Computed values

| Formula | Symmetry | System | Functional | Electron work function [eV] |
|---|---|---|---|---|
| Ti2FeIn | - | (110)-oriented film, around 8 Å in thickness, indices relative to the ordered structure's axes, outermost In exchanged for Ga | r2SCAN meta-GGA | 4.38 |
| YAuAgIn | No. 216 | (110) surface, d_slab = 7.3 Å | r2SCAN+rVV10 | 3.93 |
| Sc3Pd2Cu | No. 164 | (10-10) surface, d_slab = 8.0 Å | r2SCAN meta-GGA | 3.41 |
| Ba4Mg3Ag | P4/mmm | (110) surface, 14.8 Å film | HSE06 hybrid DFT | 2.50 |